DFT results

According to HSE, N on O's site near the interface of Al2O3 on GaN(0001) (4.7 Å into the amorphous Al2O3 from interface 1, the Ga face, (0001), of GaN against Al2O3, at a site bonded to 3 Al) (remark: one site in one model; this method missed its lab check; includes rebonding) has a vertical transition level relative to the valence band maximum of GaN, q = 0 → -1 of 2.67 eV, an E_relax after vertical transition (0 → -1) of 1.63 eV and a configuration coordinate displacement ΔQ for the 0/-1 transition of 9.1 amu^½ Å.

According to HSE, a Ga vacancy near the interface of pseudomorphic Al0.5Ga0.5N on GaN(0001) (3.6 Å into the GaN from interface 1, the Ga face, (0001), of GaN against Al0.5Ga0.5N, at a site bonded to 4 N) (remark: one site in one model; this method missed its lab check) has a vertical transition level relative to the valence band maximum of GaN, q = -2 → -3 of 2.91 eV, an E_relax after vertical transition (-2 → -3) of 0.70 eV, a vertical transition level relative to the valence band maximum of GaN, q = -3 → -2 of 1.68 eV, an E_relax after vertical transition (-3 → -2) of 0.53 eV and a configuration coordinate displacement ΔQ for the -2/-3 transition of 1.9 amu^½ Å.

According to HSE, an H interstitial near the Al2SiO5/GaN(0001) interface (0.3 Å into the GaN from interface 2, the N face, (000-1), of GaN against Al2SiO5, bonded to 1 N at charge +1, bonded to 1 Si at charge -1) (remark: one site in one model; a metastable level; the H stays a proton, with its electrons on the stack's own atoms; this method missed its lab check; includes rebonding) has a vertical transition level relative to the valence band maximum of GaN, q = -1 → 0 of 0.99 eV, an E_relax after vertical transition (-1 → 0) of 1.41 eV and a configuration coordinate displacement ΔQ for the 0/-1 transition of 6.8 amu^½ Å.

According to HSE, Ga vacancy near the pseudomorphic Al0.25Ga0.75N/GaN(0001) interface (1.6 Å into the GaN from interface 2, the N face, (000-1), of GaN against Al0.25Ga0.75N, at a site bonded to 4 N) (remark: one site in one model; the defect moves or rebonds away from this site; this method missed its lab check) has a vertical transition level relative to the valence band maximum of GaN, q = +4 → +3 of 0.74 eV, an E_relax after vertical transition (+4 → +3) of 0.70 eV, a vertical transition level relative to the valence band maximum of GaN, q = +3 → +4 of -0.53 eV, an E_relax after vertical transition (+3 → +4) of 0.57 eV and a configuration coordinate displacement ΔQ for the +4/+3 transition of 1.9 amu^½ Å.